Calculated properties

crystal, theory, remark, calculated optical band gap Eg from the Tauc plot [eV]
"amorphous Te-Ge-Ga (21 at.% Ge and 18 at.% Ga, balance Te)", r2SCAN with HSE06's shift, "a learned potential made the glass; this method failed a lab check: Tauc gap, between like materials", 0.622